DFT results

When a Zn atom (bonded to 3 O; to 4 O without the defect; 1.67 Å from the defect) at an O vacancy (charge 0; the missing O was bonded to 2 In and 2 Zn; nearest metals Zn at 1.7 Å, In at 1.8 Å, In at 2.1 Å, Zn at 2.9 Å and Zn at 3.5 Å) in amorphous In-Zn-O with In:Zn = 1:2 is calculated with HSE06 on r²SCAN geometries (remark: such values missed their lab check; a learned potential made the glass; it may ionize in a larger cell), the quadrupole coupling C_Q of ⁶⁷Zn is 13.5 MHz.
When the reaction AlMe2(OiPr) → C5H12AlO* + H* (by C-H scission; AlMe2(OiPr) = isopropoxodimethylaluminium) at a full inhibitor layer of acetylacetone (enol) (bound by Hacac → C5H7O2* + ½ H2; 2.7 per nm²) on clean copper (111) surface (1.48 nm² cell) is calculated with r²SCAN+rVV10 (remark: the inhibitors move aside, over an unknown barrier), the Bader charge of the reacting Cu atom at the transition state is 0.19 e, the Bader charge of the reacting C atom at the transition state is -0.92 e and the Bader charge of the reacting H atom at the transition state is -0.12 e.
We ran PW6B95-D3(BJ)//ωB97X-D3(BJ) on the gas-phase ligand exchange Ir(MeCp)(chd) + Al(CH3)3 → Ir(CH3)(chd) + Al(MeCp)(CH3)2 (chd: 1,3-cyclohexadiene) (remark: not checked against measurements) and found that its reaction enthalpy at 298 K is 170.4 kJ/mol.
When the gas-phase ion-pair formation e⁻ + SiHBr3 → SiHBr2⁺ + Br⁻ + e⁻ is calculated with PBE0-D3(BJ)//ωB97X-D3(BJ) (remark: not checked against measurements), the thermochemical threshold energy at 0 K is 8.26 eV.
When a vacancy of Al in theta-Al2O3 (space group C2/m) (charge +2, spin 3/2, on the Al site with 4 O at a mean 1.77 Å, about C1 symmetry, nucleus: O with 3 Al at 1.79 to 1.93 Å, 4.73 Å from the atom with the most spin) is calculated with HSE06 (remark: a lower, rearranged state exists; the state is in doubt; the ground state is unsure), the isotropic ¹⁷O hyperfine coupling a is -14.8 MHz, the axial ¹⁷O hyperfine coupling b (A∥ = a + 2b) is -24.9 MHz, the quadrupole coupling eQVzz/h of ¹⁷O is -6.32 MHz, the field-gradient asymmetry η is 0.42, the net spin on the atom (in its Voronoi cell) is 0.452 electrons and the net s spin on the atom (in its PAW sphere) is 0.009 electrons.
We ran ωB97M-V//ωB97X-D3(BJ) on the gas-phase dissociation SiH3(NHtBu) → SiH3 + NHtBu (remark: not checked against measurements) and found that its bond dissociation energy at 0 K is 4.15 eV.
When Be-site vanadium in wurtzite BeO (space group P6_3mc, #186) is calculated with r²SCAN with HSE06 band edges (remark: less sure for a partly filled d or f shell; a charge may not be stable; an unsure finite-size correction; the host's gap may be too narrow; this method missed its lab check), the transition level above valence band (-2/-3) is 9.34 eV and the transition level below conduction band (-2/-3) is 0.23 eV.
We ran r²SCAN + Landauer transport on the Ir/Si/Ir sandwich with fcc (111) leads and an Si coverage of 12.1 atoms/nm² (listed from the bottom up, close-packed rows parallel, the two leads twinned) (remark: this method missed its lab check on sharp joins of pure metals; an idealized interface) and found that its specific resistance is 0.990 fΩ m², its mean electron reflection probability is 65.2 % and its Landauer conductance per area is 0.6591 ×10¹⁵ S/m².
When sulfur at the [1-10] tilt Σ11 (113) symmetric coincidence-site-lattice grain boundary in FCC Rh (substituting on the most compressed Rh site, one solute atom per 0.84 nm²) is calculated with r2SCAN (remark: this method missed its lab check), the segregation energy from a substitutional site in bulk Rh (negative if bound) is 0.04 eV.
We ran r²SCAN+rVV10 on a vacuum-separated HfO2 (110) slab containing 8 cation planes and constructed from the tetragonal structure (space group P42/nmc) (indexed on a 3.6 × 3.6 × 5.2 Å cell, with 2 H2O taken up on each face per 26 Å² cell) (remark: not checked against measurements; it may have no barrier to the lower form; only metastable) and found that its change from the bulk in the spacing between cation layers 1 and 2 (counted from the surface, mean of both faces) is 0.0 %, its change from the bulk in the spacing between cation layers 2 and 3 (counted from the surface, mean of both faces) is -0.2 %, its change from the bulk in the spacing between cation layers 3 and 4 (counted from the surface, mean of both faces) is 0.0 % and its change from the bulk in the spacing between cation layers 4 and 5 (counted from the surface, mean of both faces) is 0.0 %.
When the B interstitial in tetragonal TiBaO3 is calculated with r²SCAN with HSE06 band edges + a hydrogenic model with r²SCAN's band mass (remark: the perfect host is probably unstable at 0 K; a lower state may be missing; the host's gap is unsure), the transition level above valence band (+3/+2) is 3.30 eV, the transition level below conduction band (+3/+2) is 0.01 eV, the transition level above valence band (+2/+1) is 3.30 eV, the transition level below conduction band (+2/+1) is 0.00 eV, the transition level above valence band (+1/0) is 3.31 eV and the transition level below conduction band (+1/0) is 0.00 eV.
We ran r2SCAN on Zn-site Sn in wurtzite ZnO (charge +2) and found that its displacement of Sn from the lattice site is 0.04 Å.